Simulation summary

Formula & Symmetry & System & Method & Remark & Electron work function [eV] & observed \\
\hline
SrAgCuSi (11-20) & #160 & 6.3 Å slab & LDA & - & 2.8 & - \\
TaNbAsP (100) & #44 & 5.0 Å slab & PBEsol & - & 4.7 & - \\
TiSi (010) & #65 & 6.3 Å slab & PBE & - & 3.6 & - \\
TiTa$_{2}$ (0001) & #164 & 14.1 Å slab & PBE & - & 3.8 & - \\
AuInSn & - & (110) film, about 9 Å thick, with Al for the outermost In & PBE & - & 4.2 & - \\
θ-Al$_{2}$Cu (100) & - & 12.0 Å slab & LDA & - & 4.5 & - \\
HfZrN$_{2}$ (110) & #123 & 6.8 Å slab & PW91 & - & 2.2 & - \\
TiNbO$_{4}$ (100) & #65 & 13.2 Å slab & PBE & - & 4.7 & - \\
δ′-NbN & P63/mmc & (10-10) surface, 7.7 Å film & PBEsol & - & 3.7 & NbN (phase not stated): work function 3.92 eV \\
Ni$_{6}$AuCu$_{2}$Sn$_{3}$ (10-10) & #164 & 10.9 Å slab & PBE & - & 4.5 & - \\
Co$_{2}$NiCu (100) & #139 & 5.1 Å slab & PBE & - & 4.7 & - \\
MnP-type RuP (100) & - & 11.0 Å slab & LDA & - & 5.2 & - \\
WMoSi$_{4}$ (100) & #12 & 3.9 Å slab & PBEsol & - & 4.5 & - \\
Rh2S3 & R-3c & (0001) surface, 5.3 Å film & PBEsol & - & 5.1 & - \\
TiCrSb$_{2}$ (11-20) & #164 & 6.1 Å slab & PBE & - & 4.2 & - \\
B2 RuAl & Pm-3m & (110) surface, 4.2 Å film & r2SCAN+D3(BJ)+SOC & - & 4.7 & - \\
MnP-type NiSi (001) & - & 8.3 Å slab & r2SCAN & - & 4.5 & NiSi (Pnma): work function 4.82 eV \\
MoReSe4 & Cm & sheet, 1 layer & rev-vdW-DF2 & - & 4.4 & - \\
AuIn (110) & #123 & 15.6 Å slab & revPBE+D3(BJ) & - & 4.1 & - \\
Hf$_{2}$TaC$_{3}$ (10-10) & #164 & 11.1 Å slab & r2SCAN & - & 3.8 & - \\
MgCuAl$_{2}$ & - & (001) thin film, t ≈ 7 Å, outermost Al atoms replaced with Si & PBEsol & - & 3.6 & - \\
HfPtGe$_{2}$ (100) & #31 & 7.6 Å slab & optB86b-vdW & - & 4.5 & - \\
lautite (CuAsS) & Pnma & (001) surface, 8.0 Å film & PBEsol & - & 4.9 & - \\
InGa$_{2}$Al$_{2}$Sb$_{5}$ (11-20) & #160 & 6.6 Å slab & PBE+D3(BJ) & doubtful & 4.7 & - \\
Ca$_{2}$AgZn (010) & #38 & 6.1 Å slab & PBE & - & 2.3 & - \\
rock-salt ScSb & Fm-3m & (001) surface, 14.7 Å film & PBEsol & - & 4.2 & - \\
TaSnS2Se2 & Pm & sheet, 1 layer & r2SCAN+rVV10 & doubtful & 5.4 & - \\
C40 TaSi2 & P6422 & (0001) surface, 10.9 Å film & LDA & - & 4.3 & TaSi2 (P6222): work function 4.71 eV (298 K) \\
Sc$_{2}$SeTe$_{2}$ & #166 & freestanding sheet, 1 monolayer & LDA & doubtful & 5.3 & - \\
B2 TiZn & Pm-3m & (110) surface, 4.4 Å film & PBEsol & - & 4.4 & - \\
FeMn (110) & #221 & 5.9 Å slab & MS2 & - & 4.6 & - \\
3R-NbS$_{2}$ & #160 & freestanding sheet, 1 monolayer & rev-vdW-DF2 & - & 6.2 & - \\